Simulation summary

PBEsol run on wurtzite aluminium antimonide in No. 186, (11-20)-oriented surface, 13.0 Å film finished: calculated E_gap = 0.98 eV; vs experiment: bulk AlSb (zincblende, F-43m): band gap = 1.62 eV
MACE-MPA-0 (machine-learned potential) run on monoclinic Co4HfZrSi4 in No. 12 finished: arithmetic mean of the Voigt and Reuss shear moduli = 101.2 GPa, Young's modulus (Voigt–Reuss–Hill average) = 257.4 GPa
r²SCAN+D3(BJ) run on trigonal SiH in No. 164, sheet, 2 layers finished: E_vac − E_CBM = 2.92 eV
HSE06@PBE run on rhombohedral Mg2GeSiO6 in No. 146, neutral silicon antisite on the germanium site, 40-atom cell finished: calculated largest energy gap near the Fermi level = 6.284 eV, calculated energy separation between the highest filled and lowest empty states = 6.284 eV
PBEsol run on trigonal SiGe5C6 in No. 157 finished: lattice parameter along the a axis = 5.517 Å, c lattice constant = 5.492 Å, mass density = 5.314 g/cm3, mean nearest-neighbor separation = 1.783 Å, separation of the closest pair of atoms = 1.585 Å
r2SCAN run on monoclinic Ga6PN5 in No. 8 finished: maximum phonon frequency at Γ (simulation cell) = 781.6 1/cm, GaP–GaN mixing energy (R-3m endmembers as reference) = 47.77 meV per atom
r2SCAN run on orthorhombic ordered Zr0.25Ti0.75Si2 in No. 38, neutral vacant titanium site (site 2 of 2), 36-atom cell finished: electronic density of states near the Fermi level (within about 0.4 eV) = 0.252 states/eV per atom
PBEsol run on monoclinic ZrTi3S4O4 in No. 8 (remark: doubtful) finished: harmonic average of the effective mass of holes over crystal directions = 2.314 mₑ